GaNb3S6 (space group P6322) | HSE06 | ΔH_f -1.16 eV/atom
Sb2As2Te9 (space group C222_1), spin polarisation off | r2SCAN | ΔH_f -0.02 eV/atom
ordered Ta0.5Nb0.5N (space group P6_3mc) | r2SCAN | ΔH_f -1.33 eV/atom
Cs6MgTl6Ge6 (space group R-3) | r2SCAN | ΔH_f -0.19 eV/atom
LaB3O6 (space group Cc) | HSE06 | ΔH_f -2.82 eV/atom
Na2Ag4PbBr4Cl4 (space group I4/mmm) | r2SCAN+rVV10 | ΔH_f -1.05 eV/atom
LaNi2Si2 (space group I4/mmm) | r2SCAN | ΔH_f -0.78 eV/atom
Ca2Sc3N4 (space group R-3m) | r2SCAN | ΔH_f -1.68 eV/atom
Pd3TiO8 (space group Pm) | r2SCAN | ΔH_f -1.14 eV/atom
WC-type zirconium monosulfide (space group P-6m2) | r2SCAN | ΔH_f -1.86 eV/atom
Ni2O3 (nickel sesquioxide) (space group R-3c) | r2SCAN | ΔH_f -1.07 eV/atom [measured: Ni2O3 (phase not stated): formation enthalpy = -487 kJ/mol (298 K)]
Ni3Sb (space group Pmmn) | PBEsol | ΔH_f -0.18 eV/atom [measured: formation enthalpy = -75.3 kJ/mol (δ)]
BeH2 (space group Cmce) | rev-vdW-DF2 | ΔH_f 0.02 eV/atom [measured: BeH2 (amorphous): formation enthalpy = -19 kJ/mol]
NaLa6Pb (space group P4/mmm) | PBEsol | ΔH_f -0.08 eV/atom
ZnPd3O7 (space group Pnma) | r2SCAN | ΔH_f -0.65 eV/atom
SrCaO2 (space group P4/mmm) | r2SCAN | ΔH_f -3.05 eV/atom